Within r2SCAN+rVV10 with HSE06 band edges, the R-3c AlF3 (0001)/P2_12_12_1 As2O5 (101) heterojunction is found to have a VBM of AlF3 relative to As2O5 of -2.28 eV and a CBM of AlF3 relative to As2O5 of 4.68 eV.

Ia-3 In2O3 (100) with a P4_132 Nb3Al2C (100) overlayer was studied in r2SCAN+rVV10 with HSE06 band edges (remark: this method failed a lab check: a barrier's change between two metals on one substrate), where its φ_Bn equals -0.498 eV and its φ_Bp equals 3.10 eV.

Within r2SCAN+rVV10 with HSE06 band edges, Cu (111) on NaTaO3 (120) is found to have a φ_Bn of 0.204 eV.

Within r2SCAN+rVV10 with HSE06 band edges, the P-3m1 Er2O2Se (0001)/P6_3/mmc MoSe2 (0001) heterojunction (remark: 4f levels left out) is found to have a VBM of Er2O2Se relative to MoSe2 of 0.629 eV and a CBM of Er2O2Se relative to MoSe2 of 2.20 eV.

a film of Pm-3n Mo3Ga (111) on P-3m1 TiS2 (0001) was studied in r2SCAN+rVV10 (remark: this method failed a lab check: work of separation), where its work of interfacial separation equals 2.56 J/m².

Within r2SCAN+rVV10 with HSE06 band edges, Pbcn Rh2S3 (100) with a Fm-3m TiN (100) overlayer (remark: this method failed a lab check: a barrier's change between two metals on one substrate) is found to have a φ_Bn of 0.489 eV and a φ_Bp of 0.655 eV.

the ZnCdSe (Zn content 50%)/Zn0.25Cd0.3125Mg0.4375S0.75Se0.25 heterojunction, pseudomorphic on Zn0.25Cd0.3125Mg0.4375S0.75Se0.25(001) was studied in HSE06 with spin–orbit coupling, where its CBM of Zn0.25Cd0.3125Mg0.4375S0.75Se0.25 relative to Zn0.5Cd0.5Se equals 0.426 eV, its VBM of Zn0.5Cd0.5Se relative to Zn0.25Cd0.3125Mg0.4375S0.75Se0.25 equals 0.818 eV, its calculated energy gap of Zn0.5Cd0.5Se equals 1.72 eV and its calculated energy gap of Zn0.25Cd0.3125Mg0.4375S0.75Se0.25 equals 2.96 eV.

Within r2SCAN+rVV10 with HSE06 band edges, Cr(110) on Na2O(111) (antifluorite structure) is found to have a φ_Bn of 2.42 eV.

a film of Fd-3m YRh2 (111) on Fm-3m YSb (100) was studied in r2SCAN+rVV10, where its work of interfacial separation equals 2.07 J/m², its minimum atom–atom distance between film and substrate equals 2.58 Å and its work function of YRh2 minus that of YSb equals -0.695 eV.

Within r2SCAN+rVV10, a film of F-43m GaAs (110) on Imma NiFe2O4 (100) [spinel (110)] is found to have a work of interfacial separation of 1.36 J/m², a minimum atom–atom distance between film and substrate of 1.92 Å and an interface dipole (ID) of -0.207 eV.

Within HSE06 with spin–orbit coupling, the Ge/SiGe (Ge content 90.625%) heterojunction, pseudomorphic on Ge(001) is found to have a CBM of Si0.09375Ge0.90625 relative to Ge of 0.000381 eV, a VBM of Ge relative to Si0.09375Ge0.90625 of 0.0604 eV, a calculated energy gap of Ge of 0.716 eV and a calculated energy gap of Si0.09375Ge0.90625 of 0.776 eV.

Within r2SCAN+rVV10 with HSE06 band edges, C2/m CuNbO3 (110) with an I4_1md NbAs (101) overlayer (remark: this method failed a lab check: a barrier's change between two metals on one substrate) is found to have a φ_Bn of 0.472 eV and a φ_Bp of 1.77 eV.

the I4/mmm Ba2PbO4 (110)/P4_2/mnm TiO2 (110) heterojunction was studied in r2SCAN+rVV10 with HSE06 band edges, where its VBM of Ba2PbO4 relative to TiO2 equals 0.191 eV and its CBM of Ba2PbO4 relative to TiO2 equals -0.774 eV.

Within r2SCAN+rVV10 with HSE06 band edges, Immm Na2PtO2 (010) with a Fm-3m ThP (100) overlayer (remark: this method failed a lab check: a barrier's change between two metals on one substrate) is found to have a φ_Bn of 1.01 eV and a φ_Bp of 2.18 eV.

the R-3m SrCN2 (01-12)/I4mm Pb2ZrTiO6 (110) [perovskite (100)] heterojunction was studied in r2SCAN+rVV10 with HSE06 band edges, where its VBM of SrCN2 relative to Pb2ZrTiO6 equals -0.0850 eV.

P63/mmc Zr(0001) on I-4 ZnAl2Te4(100) was studied in r2SCAN+rVV10 (remark: this method failed a lab check: work of separation), where its work of interfacial separation equals 1.70 J/m².

Within r2SCAN+rVV10 with HSE06 band edges, Cmc2_1 BaMgF4 (010) with a Pm-3m FeRh (110) overlayer (remark: this method failed a lab check: a barrier's change between two metals on one substrate) is found to have a φ_Bn of 2.64 eV and a φ_Bp of 6.82 eV.

a film of I4_1/amd Sn (100) on F-43m AlSb (110) was studied in r2SCAN+rVV10, where its minimum atom–atom distance between film and substrate equals 2.74 Å and its interface dipole (ID) equals -0.662 eV.

a film of Pm-3m NiAl (110) on Pnma LaYO3 (001) was studied in r2SCAN+rVV10, where its minimum atom–atom distance between film and substrate equals 1.82 Å and its interface dipole (ID) equals 2.15 eV.

Within r2SCAN+rVV10, a film of P6_3mc CdS (10-10) on C2/m CuNbO3 (110) is found to have a work of interfacial separation of 0.708 J/m², a minimum atom–atom distance between film and substrate of 2.38 Å and an interface dipole (ID) of 0.0117 eV.

Within r2SCAN+rVV10 with HSE06 band edges, Pm-3m BaZrO3 (100) with an Im-3m Ta (100) overlayer (remark: this method failed a lab check: a barrier's change between two metals on one substrate) is found to have a φ_Bn of 0.820 eV and a φ_Bp of 3.86 eV.

the CdSSe (Se content 31.25%)/HgZnTe (Hg content 37.5%) heterojunction, pseudomorphic on GaSb(110) was studied in HSE06 with spin–orbit coupling, where its CBM of Hg0.375Zn0.625Te relative to CdS0.6875Se0.3125 equals 0.661 eV, its VBM of CdS0.6875Se0.3125 relative to Hg0.375Zn0.625Te equals -1.26 eV, its calculated energy gap of CdS0.6875Se0.3125 equals 1.58 eV and its calculated energy gap of Hg0.375Zn0.625Te equals 0.985 eV.

Within HSE06 with spin–orbit coupling, GaAs/MgS on Ge(110) is found to have a VBM of GaAs relative to MgS of 2.69 eV, a calculated energy gap of GaAs of 1.31 eV and a calculated energy gap of MgS of 4.53 eV.

Fm-3m Ag(110) on R-3m TlBiS2(10-14) was studied in r2SCAN+rVV10 (remark: this method failed a lab check: work of separation), where its work of interfacial separation equals 1.16 J/m².